Computed values

Q: What does r²SCAN give for B substituting for Si at the (114)[1-10] symmetric tilt grain boundary in C11b WSi2 (substituting for Si 2.6 Å from the boundary plane, one solute atom per 0.82 nm²) (remark: not checked against measurements)?
A: The ΔE_seg from a substitutional site in bulk WSi2 (negative = attractive) is -0.27 eV.